Simulation summary

A La_Hf-Sc_Hf pair in monoclinic HfO2 (P2_1/c, no. 14) (charge -1, spin 1/2, about C1 symmetry, nucleus: Hf with 7 O at 2.05 to 2.22 Å, 3.05 Å from the atom with the most spin) was studied in DD-PBE0 on HSE06 geometries (remark: this charge is never the stable one), where its Voronoi spin population of the atom equals -0.005 electrons.